Calculated properties

We ran r2SCAN ΔSCF on r2SCAN+rVV10 geometries on an N atom (in C6H18N3Sn; bonded to 2 C and Sn) of reacted Sn(NMe2)4 (split into C6H18N3Sn (on Ta) and C2H6N (on Ta)) on adsorbate-free cubic-phase TaN(100) with structural distortion (coverage 0.65 per nm²) (remark: its lab check passed, but had no case like this; the thin slab distorts; the surface is metastable, as it has a lower form; the slab is probably too thin, so it may be 0.4 eV off; other products may be lower) and found that its initial-state term of ΔEB(N 1s) relative to the substrate line is -1.18 eV.